## monoclinic HfO2 (P21/c), interstitial Au, net spin 0 μB at charge +1 and 1 μB at charge 0
DD-r2SCAN results
remark: one charge is never the lowest (negative U); such values missed their lab check
energy released on relaxing charge state +1 from the equilibrium geometry of charge state 0 to its own: 1.21 eV
Huang–Rhys S of the final charge state +1 after a vertical transition at the geometry of charge state 0: 32
accepting-mode phonon energy ħΩ for charge state +1, along the +1/0 configuration coordinate: 32 meV
energy released on relaxing charge state 0 from the equilibrium geometry of charge state +1 to its own: 1.25 eV
Huang–Rhys S of the final charge state 0 after a vertical transition at the geometry of charge state +1: 35
accepting-mode phonon energy ħΩ for charge state 0, along the +1/0 configuration coordinate: 31 meV